Simulation summary

With r2SCAN meta-GGA, we obtain for Ba replacing Hf next to N replacing O in m-hafnia (net charge +3, at the O lattice position having 3 Hf atoms 2.04 to 2.14 Å away) (remark: such values missed their lab check, which had only other elements) a Hf 4f initial-state CLS (binding-energy scale, perfect-crystal reference) of one atom at a distance of 2.7 Å from the defect centre of 0.95 eV, an initial-state ΔE$_{B}$(Hf 4f), defective minus perfect crystal, for a single atom 3.7 Å from the defect centre (lower signed value of 2 site types there) of 0.57 eV and an initial-state ΔE$_{B}$(Hf 4f) w.r.t. perfect crystal (one atom at r = 3.7 Å from defect center, higher-valued of 2 site types at this r) of 0.81 eV.
Calculations on a shorted capacitor of polar (Pca21) Hf0.5Zr0.5O2 (001) between RuAl(110) electrodes (8 cation planes thick, ordered alloy, CsCl-type RuAl strained to fit the film, abrupt single-domain model, polarization counted from cubic fluorite, with 1/2 O removed and 1/2 F added for each outermost cation at its top interface, polarized toward the top interface) with RPBE on r²SCAN+rVV10 geometries (remark: not checked against measurements) yield a Φ$_{n}$(top interface) − Φ$_{n}$(stoichiometric top interface) of 0.53 eV.
Calculations on an MFM capacitor at V = 0 (film: Pca21 ZrO$_{2}$ (001), both electrodes: Pd (111)) (thickness 8 cation planes, fcc-Pd strained in plane to the ferroelectric, atomically sharp interfaces, monodomain, polarization with respect to the cubic fluorite phase) with r²SCAN+rVV10 (remark: the same calculation in HSE06 missed its lab check; the electrode is strained by up to 5.9%) yield an electron Schottky barrier height with polarization pointing away from the interface of 2.15 eV, an electron SBH at the interface on the head side of the polarization vector of 2.83 eV, a hole barrier height for polarization directed away from the interface of 2.25 eV and a Φ$_{p}$ (P pointing toward the interface) of 1.57 eV.
With HSE06 hybrid DFT, we obtain for Al replacing Si next to F replacing O in quartz (silicon dioxide) (P3$_{2}$21, no. 154) (lowest-energy structure taken separately for each charge) (remark: the pair may not be bound; not checked against measurements) an E$_{f}$(strained) − E$_{f}$(unstrained) for q = -2 at E$_{F}$ = E$_{VBM}$, hydrostatic ΔV/V$_{0}$ = -1.5% of 44 meV, an E$_{f}$(strained) − E$_{f}$(unstrained) for q = -2 at E$_{F}$ = E$_{VBM}$, hydrostatic ΔV/V$_{0}$ = +1.5% of -54 meV, a strain-induced shift in formation energy under -2% in-plane biaxial strain on (001), q = -2, E$_{F}$ = E$_{VBM}$ of 113 meV, a strain-induced shift in formation energy under +2% in-plane biaxial strain on (001), q = -2, E$_{F}$ = E$_{VBM}$ of -178 meV, a formation enthalpy change of the defect in charge state -2 with uniaxial loading along [100] to -1% strain, preferred orientation, Fermi energy at the valence-band edge of 5 meV and a formation enthalpy change of the defect in charge state -2 with uniaxial loading along [100] to +1% strain, preferred orientation, Fermi energy at the valence-band edge of -86 meV.
With HSE06-D3(BJ)//r²SCAN+rVV10, we obtain for the reaction CaCl2(NH3)* + NH3(g) → CaCl2(NH3)2* at a top Ca atom (originally bonded to 5 O) on CaO(100) at zero adsorbate coverage (1.37 nm² surface cell) (remark: not checked against measurements; a state may be metastable) a ΔE$_{uptake}$ of the ligand of -0.45 eV.
Calculations on Co replacing Ga in beta-gallium(III) oxide (at the Ga site with 6 O neighbors (average distance 2.00 Å), spin moment 2 μB in the 0 charge state and 3 μB in the -1 charge state, with the 0 charge state in a metastable structure) with HSE06 + one-dimensional multiphonon theory (remark: a lower electronic state was found; the host also self-traps holes; from an extrapolated curve; other routes probably dominate; such values missed their lab check badly, and real capture can be far faster) yield a hole trapping cross-section at 300 K, direct multiphonon mechanism, trap charge -1 before capture of 1.5e-16 cm², a hole trapping cross-section at 150 K, direct multiphonon mechanism, trap charge -1 before capture of 1.1e-16 cm², a hole trapping cross-section at 450 K, direct multiphonon mechanism, trap charge -1 before capture of 2.7e-16 cm², a hole capture coefficient C$_{p}$ at 300 K by direct multiphonon capture, initial charge state -1 of 8.8e-10 cm³/s and an activation energy of the hole capture cross section near 300 K for charge state -1 of 0.03 eV.
With rev-vdW-DF2, we obtain for the reaction 2 MoCl5(g) + 10/3 NH3(g) → Mo2N(s) + 7/6 N2(g) + 10 HCl(g) (remark: this method missed its lab check, putting depositions too far uphill) an electronic energy of reaction of 3.01 eV, a ΔG at 200 °C with each gas at 1 bar of -1.48 eV, a ΔG at 300 °C with each gas at 1 bar of -2.20 eV and a ΔG at 400 °C with each gas at 1 bar of -2.93 eV.
Calculations on Be replacing Ga next to Mg replacing Ga in α-gallium(III) nitride (spin-polarized, total moment 1 μB at charge state -1 and 0 μB at charge state -2) with HSE06 hybrid DFT (remark: the pair isn't bound at some charges; such energies were too low in their lab check) yield a vertical emission energy for radiative capture of an electron by the defect in charge state -1 of 1.59 eV and a vertical photoionisation energy for hole release from charge state -1 of 1.62 eV.
Calculations on the reaction in which aqueous H$_{2}$O$_{2}$ retains its O–O bond while splitting the Hf–N bond of a HfF$_{3}$-NH$_{2}$ cluster mimicking an oxidized hafnium nitride surface (3 additional explicit water molecules, 1 M etchant, pathway in which the metal first binds the incoming group) with PBE0-D3(BJ)/SMD//B3LYP-D4 (remark: this method missed its lab check; the change with temperature is unreliable; the metal has fewer neighbors than in many solids, so may react far more easily than its film; the metal may hold too few waters; ωB97M-V's barriers on metals are below measured ones) yield a log10 of the Eyring rate constant per bond (s⁻¹) at 80 °C and 1 M etchant of 5.1.
Calculations on wurtzite GaN with Mg on 4.17% of the cation sites and Ge on 4.17% of the cation sites (stress-free, one quasi-random Ga44Mg2Ge2N48 cell, uniform polarization reversal through the layered hexagonal structure) with r²SCAN+rVV10 yield a mean anion displacement relative to the cations of 1.274 Å and an effective charge per anion over the polarisation reversal path of -2.97 e.
With LAK on r²SCAN geometries, we obtain for an In atom (bonded to 4 O and 1 H; to 6 O without the defect; 1.86 Å from the defect) at an O vacancy holding one H (charge -1; as H on metal; the missing O was bonded to 3 In and 1 Zn; nearest metals Zn at 1.7 Å, In at 1.9 Å, In at 2.0 Å, In at 2.4 Å and Ga at 3.7 Å) in amorphous In-Ga-Zn-O (In:Ga:Zn = 2:1:1) (remark: such values missed their lab check, which had only other elements; a learned potential made the glass; it may ionize in a larger cell; metals trap two of the electrons, and in HSE06 such forms are almost never as stable as charge +1) a ¹¹⁵In nuclear quadrupole coupling constant (C_Q) of 163 MHz.
With HSE06 on r²SCAN geometries, we obtain for an O atom (neighbours Ga at 1.83 Å (which has 4 O), In at 2.04 Å (5 O), In at 2.12 Å (5 O); 2.56 Å from the defect) at interstitial H (charge -1; as H on metal; nearest metals Ga at 1.7 Å, In at 1.9 Å, Ga at 3.1 Å, Ga at 3.2 Å and In at 3.2 Å) in amorphous indium gallium oxide with an atomic In:Ga ratio of 1:2 (remark: such values missed their lab check; a learned potential made the glass; usually not the lowest form at this charge; includes a lasting rearrangement of the glass) an oxygen-17 quadrupolar coupling C_Q of 5.69 MHz and a quadrupole asymmetry parameter η of 0.33.
With RPBE ΔSCF on r²SCAN+rVV10 geometries, we obtain for a C atom (bonded to H, N and C, and to Ta of the surface; C-N 1.45 Å, C-C 1.50 Å, C-surface Ta 2.35 Å) of intact adsorbed pyridine on bare Ta(110) (coverage 0.81 per nm²) (remark: its lab check passed, but had no case like this) a C 1s core-level binding energy (CLBE, Fermi-level reference, aligned to one measured peak) of 284.69 eV.
Calculations on Er-substituted Pbca HfO$_{2}$ (antipolar orthorhombic), Er/(all cations) = 6.25%, compensating O vacancy site fraction = 1.56% (coherent with the (001) plane of the polar phase at -2% biaxial strain, in its own most stable orientation, one SQS supercell (Hf$_{30}$Er$_{2}$O$_{63}$)) with DFT (PBEsol) (remark: not checked against measurements; 4f levels left out) yield a computed bandgap energy (counting any defect levels) of 3.85 eV.
With rev-vdW-DF2, we obtain for the band of the O-H stretch of weakly hydrogen-bonded OH bonded to three In (one mode per cell) at the reacting site after the step O-H* + HfCl4 → O-HfCl3* + HCl on hydroxyl-bearing (111) face of In$_{2}$O$_{3}$ (bixbyite structure) with 3.4 OH per nm² in bridging sites (cell area 1.8 nm²) (remark: such values missed their lab check in r2SCAN+rVV10; noisy force constants; the product may have lower forms) a harmonic frequency of 3502 cm-1.
With optB88-vdW//rev-vdW-DF2, we obtain for CoCl$_{2}$* + H* → CoCl* + HCl* on Si-terminated CoSi$_{2}$(111) with a H precoverage of 10.8 per nm² (surface cell area 1.12 nm²) (remark: the same calculation in rev-vdW-DF2 missed its lab check on clean surfaces' barriers; the layer rearranges into a higher form than its reference, and a lower one may exist; the clean surface's value is doubtful; the barrier may be too low, as DFT didn't follow the whole path) a ΔE$_{a}$,app (covered − clean), with gas-phase reference states of 0.45 eV.
With PBEsol on HSE06 geometries, we obtain for Pt in an interstitial position in zinc-blende gallium(III) arsenide (F$\bar{4}$3m, no. 216) (charge +1, spin 1/2, about C1 symmetry, nucleus: Ga with 3 As at 2.40 to 2.57 Å and 1 Pt at 2.43 Å, 3.0 Å from the atom with the most spin) a net spin within the atom's Voronoi cell of 0.019 electrons.
With HSE06 hybrid DFT, we obtain for Hf on Ga's site in zinc-blende GaP (F-43m) (charge 0, spin 1/2, about D2 symmetry, nucleus: P with 4 Ga at 2.35 to 2.36 Å, 5.99 Å from the atom with the most spin, mean of 4 alike) a net spin within the atom's Voronoi cell of 0.006 electrons and an integrated p spin density inside the atomic PAW sphere of 0.002 electrons.
Calculations on an O atom (bonded to 3 Ga and 1 Zn; 3.43 Å from the defect) at an O vacancy holding two H (charge +2; as one H on metal and a hydroxyl; the missing O was bonded to 2 Ga and 1 Zn; nearest metals Ga at 1.8 Å, Ga at 1.9 Å, Zn at 3.2 Å, Ga at 3.4 Å and Ga at 3.5 Å) in amorphous gallium zinc oxide with an atomic Ga:Zn ratio of 2:1 with r2SCAN meta-GGA (remark: not checked against measurements; a learned potential made the glass; without the cell's charged background, about 0.2 eV higher per unit of positive charge; with the core hole its sign may differ) yield an initial-state O 1s core-level binding energy shift relative to the O average in the defect-free film of 0.87 eV and an initial-state O 1s core-level binding energy shift relative to the same atom in the defect-free structure of 0.16 eV.
With RPBE, we obtain for diffusion of In along the fcc Ir Σ5 (210)[001] symmetric tilt GB (remark: the same calculation in r2SCAN missed its lab check) a Q = E$_{f}$ + E$_{m}$ along [001] (E$_{f}$ = 0 if no defect must form) of 2.82 eV, a Q = E$_{f}$ + E$_{m}$ along [1$\bar{2}$0] (E$_{f}$ = 0 if no defect must form) of 3.09 eV, an activation energy difference relative to bulk diffusion, along the easiest direction of -0.85 eV and a minimum Q$_{gb}$ plus segregation energy, relative to lattice diffusion of -1.99 eV.
With HSE06 on r²SCAN geometries, we obtain for a Zn atom (bonded to 4 O; to 5 O without the defect; 1.92 Å from the defect) at an O vacancy (charge 0; the missing O was bonded to 1 In, 1 Ga and 1 Zn; nearest metals Ga at 1.7 Å, Zn at 1.9 Å, In at 2.4 Å, Zn at 3.0 Å and Zn at 3.5 Å) in amorphous In-Ga-Zn-O (In:Ga:Zn = 4:2:3) (remark: such values missed their lab check; a learned potential made the glass) a C_Q(⁶⁷Zn) of 14.1 MHz.
With r²SCAN-D4/SMD//B3LYP-D4 with no outer waters, we obtain for the reaction [Hf(HPO$_{4}$)(H$_{2}$O)$_{6}$]²⁺ + H$_{3}$PO$_{4}$ ⇌ [Hf(H$_{2}$PO$_{4}$)$_{2}$(H$_{2}$O)$_{6}$]²⁺ in aqueous solution (ligand, in any protonation state: phosphate) (remark: not checked against measurements, and ωB97M-V/SMD's mean absolute error on binding constants is 9.3 log units) a logarithm of the equilibrium constant (log_10 K) at 25 °C of 7.1.
With optB88-vdW//rev-vdW-DF2, we obtain for MoCp(CO)2(NO) adsorbed on Mo(321) precovered with 10.8 NH per nm² (surface cell area 1.67 nm²) (remark: the same calculation in rev-vdW-DF2 missed its lab check on clean surfaces; the surface itself rearranges; an adsorbed state may be short-lived; it may split as it lands; it binds differently on the clean surface) a change in adsorbate binding energy from the clean surface (positive = weakened, negative = strengthened) of 4.22 eV.
With rev-vdW-DF2, we obtain for solid Ti(C12H14NO)2(NMe2)2 (C12H14NO has SMILES CC([O-])=CC(C)=Nc1ccc(C)cc1) (molecular crystal, space group P21/c, 4 formula units per primitive cell, hypothetical packing copied from the Hf analogue) a D$_{calc}$ of 1.261 g/cm3 and a unique-axis cell parameter of 9.065 Å.